First-principles data

TiO (space group P-62m), Pb substituting for Ti (3-fold site), 1 in 18 by N12 → density of states within about 0.4 eV of the Fermi level 0.255 states/eV per atom
HgSbTeI (space group Cm) by r²SCAN → mean electron effective mass 0.26 m_e
ordered In0.2Al0.6Ga0.2Sb (space group Cm) by r2SCAN+D4 (remark: doubtful) → extinction coefficient at 589 nm 0.692
ordered Ge0.75Si0.25 (space group Pmm2), P_Ge (next to 4 Ge), substituted fraction x = 1/24 by r²SCAN → lattice constant a 3.951 Å, lattice constant b 6.516 Å, lattice constant c 6.827 Å, mean distance from the doped site to its 4 nearest neighbours 2.413 Å, change in volume per atom -0.311 %